Calculated properties

amorphous Ga2O3, Ga atom (bonded to 5 O; 3.50 Å from the defect) at an O vacancy holding two H (charge +2; as one H on metal and a hydroxyl; the missing O was bonded to 3 Ga; nearest metals Ga at 1.7 Å, Ga at 2.1 Å, Ga at 2.9 Å, Ga at 3.3 Å and Ga at 3.4 Å) by r²SCAN (remark: such values missed their lab check; a learned potential made the glass) => ⁷¹Ga C_Q 8.6 MHz, EFG tensor asymmetry 0.34
amorphous In-Ga-O with In:Ga = 1:2, Ga atom (bonded to 4 O; 3.67 Å from the defect) at an O vacancy (charge 0; the missing O was bonded to 1 In and 2 Ga; nearest metals In at 1.6 Å, Ga at 1.7 Å, Ga at 2.4 Å, Ga at 3.2 Å and Ga at 3.7 Å) by r²SCAN (remark: such values missed their lab check; a learned potential made the glass) => ⁷¹Ga C_Q 14.2 MHz, EFG tensor asymmetry 0.88
amorphous Ga-Zn oxide (Ga:Zn = 1:1), Ga atom (with a share of the trapped electrons; neighbours O at 1.81, 1.86 and 1.88 Å; nearest metal Zn at 2.60 Å; 1.24 Å from the defect) at an O vacancy (charge 0; the missing O was bonded to 2 Ga and 1 Zn; nearest metals Ga at 1.2 Å, Ga at 1.6 Å, Zn at 2.1 Å, Zn at 2.8 Å and Ga at 3.2 Å) by LAK on r²SCAN geometries (remark: such values missed their lab check; a learned potential made the glass; the sign means little, as η is near 1) => ⁷¹Ga C_Q 11.7 MHz, EFG tensor asymmetry 0.99
amorphous Ga-Zn-O with Ga:Zn = 5:1, Ga atom (bonded to 4 O at 1.84 to 1.87 Å), quenched sample no. 8, free of defects by LAK on r²SCAN geometries (remark: such values missed their lab check; a learned potential made the glass) => ⁷¹Ga C_Q 16.2 MHz
amorphous In-Ga-Zn oxide (In:Ga:Zn = 2:3:1), Ga atom (bonded to 4 O; 2.69 Å from the defect) at interstitial H (charge -1; as H on metal; nearest metals Ga at 1.7 Å, Zn at 1.8 Å, Ga at 2.7 Å, Ga at 3.1 Å and In at 3.2 Å) by HSE06 on r²SCAN geometries (remark: such values missed their lab check; a learned potential made the glass; usually not the lowest form at this charge) => ⁷¹Ga C_Q -15.5 MHz
amorphous In-Ga-Zn-O (In:Ga:Zn = 3:2:1), Ga atom (neighbours O at 1.85, 1.91, 1.99, 2.00 and 2.02 Å; nearest metal In at 3.04 Å; 2.62 Å from the defect) at interstitial H (charge +1; as a hydroxyl; nearest metals In at 2.6 Å, In at 2.6 Å, Ga at 2.6 Å, Ga at 2.7 Å and In at 3.0 Å) by r²SCAN (remark: such values missed their lab check; a learned potential made the glass) => ⁷¹Ga C_Q -14.5 MHz, EFG tensor asymmetry 0.86
amorphous Ga-Zn oxide (Ga:Zn = 2:1), Ga atom (bonded to 4 O; 3.30 Å from the defect) at interstitial H (charge +1; as a hydroxyl; nearest metals Zn at 2.3 Å, Ga at 2.4 Å, Zn at 2.8 Å, Ga at 3.0 Å and Ga at 3.1 Å) by HSE06 on r²SCAN geometries (remark: such values missed their lab check; a learned potential made the glass; the sign means little, as η is near 1) => ⁷¹Ga C_Q 10.3 MHz
amorphous In-Ga-O with In:Ga = 1:5, Ga atom (bonded to 5 O; 3.82 Å from the defect) at an O vacancy holding two H (charge +2; as one H on metal and a hydroxyl; the missing O was bonded to 3 Ga; nearest metals Ga at 1.8 Å, Ga at 2.1 Å, Ga at 2.1 Å, Ga at 3.1 Å and Ga at 3.6 Å) by HSE06 on r²SCAN geometries (remark: such values missed their lab check; a learned potential made the glass; the sign means little, as η is near 1) => ⁷¹Ga C_Q 12.8 MHz